Simulation summary

1. CsInI2 in C2/c: PET-OMat-S (machine-learned potential) incompressibility 6 GPa
2. ZrTiPt in Imma: PET-OMAD-S (machine-learned potential) incompressibility 145 GPa